Computed values

formula, system, functional, remark, thermochemical threshold energy at 0 K [eV]
gas-phase dissociative ionization e⁻ + ScCl3(NHMe2) → ScCl3 + HNMe2⁺ + 2 e⁻, -, ωB97M-V//ωB97X-D3(BJ), not checked against measurements, 9.99
gas-phase ion-pair formation e⁻ + AlH3(NMe3) → AlH3⁻ + NMe3⁺ + e⁻, -, PBE0-D3(BJ)//ωB97X-D3(BJ), not checked against measurements, 8.44
gas-phase DI channel e⁻ + TiHCl₃ → 2e⁻ + TiCl₃⁺ + H, -, r2SCAN-D4//ωB97X-D3(BJ), not checked against measurements, 10.93
F atom elimination from BiF₅ upon gas-phase electron capture to leave the BiF₄⁻ anion, -, ωB97M-V//ωB97X-D3(BJ), "not checked against measurements; unsure, as CCSD(T) disagrees", -2.85
the gas-phase dissociative electron attachment e⁻ + CCl → C + Cl⁻, -, r2SCAN-D4//ωB97X-D3(BJ), not checked against measurements, 0.73
gas-phase electron-impact dissociative ionization Ag(PF₃) + e⁻ → PF₃⁺ + Ag + 2e⁻, -, B2GP-PLYP-D3(BJ)//ωB97X-D3(BJ), not checked against measurements, 11.35
the gas-phase dissociative electron attachment e⁻ + Fe(dmbd)(CO)2 → Fe(dmbd)(CO)⁻ + CO, "dmbd: 2,3-dimethylbutadiene", r2SCAN-D4//ωB97X-D3(BJ), not checked against measurements; a ground state's spin is unsure, 0.64
gas-phase dissociative ionization e⁻ + SeMe(SMe) → SeMe + SMe⁺ + 2 e⁻, -, B2GP-PLYP-D3(BJ)//ωB97X-D3(BJ), not checked against measurements, 11.47
the gas-phase dissociative electron attachment e⁻ + CF2Br → CF2 + Br⁻, -, ωB97M-V//ωB97X-D3(BJ), not checked against measurements, -1.96
the gas-phase dissociative electron attachment e⁻ + AlCl(NMe2) → AlCl⁻ + NMe2, -, B2GP-PLYP-D3(BJ)//ωB97X-D3(BJ), not checked against measurements, 1.87
gas-phase dissociative electron attachment e⁻ + PCl2(OEt) → PCl2⁻ + OEt, -, r2SCAN-D4//ωB97X-D3(BJ), not checked against measurements; a structure keeps a stray imaginary mode, 2.03
gas-phase DI channel e⁻ + GeHF₂Cl → 2e⁻ + GeHF₂⁺ + Cl, -, ωB97M-V//ωB97X-D3(BJ), not checked against measurements, 13.05
the gas-phase dissociative ionization e⁻ + CH2FCH=CH2 → C2H3⁺ + CH2F + 2 e⁻, parent molecule: 3-fluoropropene, r2SCAN-D4//ωB97X-D3(BJ), -, 12.74
gas-phase DEA reaction CFI₃ + e⁻ → CFI₂ + I⁻, -, r2SCAN-D4//ωB97X-D3(BJ), not checked against measurements, -1.39
the gas-phase dissociative ionization e⁻ + Mo(vinyl)F5 → MoF5⁺ + C2H3 + 2 e⁻, -, ωB97M-V//ωB97X-D3(BJ), not checked against measurements, 11.51
gas-phase electron-impact dissociative ionization e + InCl₂(NiPr₂) → InCl₂⁺ + NiPr₂ + 2e, -, PBE0-D3(BJ)//ωB97X-D3(BJ), not checked against measurements, 10.42